First-principles data

Within HSE06 hybrid DFT, Sb(Ga)⁰ (site 3 of 6) in Ga6PAs4Sb [Pmm2] (24-atom cell) is found to have a computed max. energy gap near E_F of 0.243 eV and a computed occupied-unoccupied gap of 0.000 eV.
Within HSE06 hybrid DFT, AgSbH5F [I4mm] is found to have a computed band gap of 0.00 eV.
LaYSb [P4/nmm] was studied in HSE06 hybrid DFT, where its cell volume per atom equals 31.2 Å^3/atom.
Within r2SCAN+SOC, BaCaPt(001) [P4/nmm] (16.1 Å film) is found to have a D(E) averaged from about 0.2 eV below to about 0.2 eV above E_F of 0.402 states/eV per atom.
Sc2ZrIn [I-4m2] was studied in MACE-MPA-0 (machine-learned potential), where its cell volume per atom equals 22.8 Å^3/atom.
TaPt(110) [P4/nmm] (14.2 Å film) was studied in SCAN+rVV10, where its WF equals 4.96 eV.
Within optPBE-vdW, Zn2Si33C35 [R3] (far pair) (remark: doubtful: it includes the strain energy of another functional's geometry) is found to have an E_int of the pair (< 0 for attraction) of -0.255 eV.
CuGe3As4 [Pmn2_1] was studied in vdW-DF2, where its D(E) averaged from about 0.4 eV below to about 0.4 eV above E_F equals 0.279 states/eV per atom.
Al6AsP5 [R3] was studied in GFN1-xTB (tight binding), where its cell volume per atom equals 21.4 Å^3/atom.
Within DFT (PBEsol), Ge(Sb) in K2AuSb [Cmcm] (1 in 8) is found to have a total spin moment m_s of the cell of 1 μB and a maximum site-projected spin moment of 0.188 μB.
Ra2AsI [R-3m] was studied in r2SCAN meta-GGA, where its formation energy equals -1.69 eV atom⁻¹.
RhPd2In4 [I4/mmm] was studied in r2SCAN meta-GGA, where its D(E) averaged from about 0.4 eV below to about 0.4 eV above E_F equals 0.452 states/eV per atom.
In3PSb2 [P-3m1] was studied in HSE06 hybrid DFT, where its D(E) averaged from about 0.4 eV below to about 0.4 eV above E_F equals 0.414 states/eV per atom.
BaIn3Bi2 [C2/m] was studied in rev-vdW-DF2, where its formation energy equals -0.32 eV atom⁻¹.
Within r2SCAN+SOC, PtCu3(0001) [P6_3/mmc] (4.2 Å film) is found to have a WF of 5.08 eV.
Within MACE-MPA-0 (machine-learned potential), Au(Mg)⁰ in MgScAu4Zn2 [R-3m] (32-atom cell, from the pure elements) is found to have a defect formation energy of 1.30 eV.
Hf2TiCrC4(010) [C2/m] (7.8 Å film) was studied in HSE06 hybrid DFT (remark: doubtful), where its WF equals 3.59 eV.
Li2PbSnS2Se2 [P2] was studied in DFT (PBEsol), where its mean Sn–neighbor distance (4 nearest neighbors) equals 2.467 Å.
Within HISS, a (111) slab of Rb2ZrBr6 (about 12 Å thick (on the ordered crystal's own axes), with Cs for the outermost Rb) is found to have a computed band gap of 4.48 eV.
Within MS2, ordered Hf0.5Ti2.5Si2 [P4/m] (remark: doubtful: it includes the strain energy of another functional's geometry) is found to have a formation energy of -0.69 eV atom⁻¹.
Within BEEF-vdW, Ta(Nb) (site 1 of 5) in TiNb10 [C2/m] (1 in 30) is found to have a D(E) averaged from about 0.4 eV below to about 0.4 eV above E_F of 1.488 states/eV per atom.
A (100) film of Pd4Au5 (about 8 Å thick ({110} on the underlying cubic axes)) was studied in MGGAC, where its D(E) averaged from about 0.2 eV below to about 0.2 eV above E_F equals 0.666 states/eV per atom.
perovskite SmScO3(100) (5.7 Å film) was studied in DFT (PBEsol), where its WF equals 4.73 eV.
Within HSE06 hybrid DFT, a neutral Sn interstitial in Sn2GeSi [Pm] (24-atom cell, from the pure elements) (remark: doubtful: it includes the strain energy of another functional's geometry) is found to have a defect formation energy of 2.66 eV.
Within DFT-LDA, Ba2AgSi(11-20) [R3m] (4.6 Å film) (remark: doubtful) is found to have a D(E) averaged from about 0.2 eV below to about 0.2 eV above E_F of 0.538 states/eV per atom.
La5Ir2 [C2/c] was studied in DFT (PBEsol), where its D(E) averaged from about 0.4 eV below to about 0.4 eV above E_F equals 1.083 states/eV per atom.
Within r2SCAN meta-GGA, S(P) in ordered BeGe0.5Si0.5P2 [I-4] (1 in 16) is found to have a computed max. energy gap near E_F of 0.965 eV and a computed occupied-unoccupied gap of 0.000 eV.
Hf6VAs2(10-10) [P-62m] (6.4 Å film) was studied in HISS (remark: doubtful: it includes the strain energy of another functional's geometry), where its specific surface energy equals 1.62 J/m^2.
MgSc3Zn(001) [Cmcm] (9.4 Å film) was studied in r2SCAN meta-GGA, where its specific surface energy equals 1.14 J/m^2.
Within HSE06 hybrid DFT, Se(O) (site 1 of 4) in Zn2SiO4-V [Imma] (1 in 16) is found to have a cell length a of 5.709 Å, a b-axis lattice constant of 11.91 Å, a unit-cell edge length c of 8.759 Å, an average nearest-neighbor distance at the 2-coordinate dopant site of 2.196 Å and a ΔV_atom/V_atom of 7.064 %.
Within mBEEF, Mg2YIn3 [C2/m] is found to have a D(E) averaged from about 0.4 eV below to about 0.4 eV above E_F of 0.392 states/eV per atom.
Bi substituting for Ge in ZrGeO4 [C2/c] (1 in 4) was studied in LAK, where its total spin moment m_s of the cell equals 1 μB and its maximum site-projected spin moment equals 0.157 μB.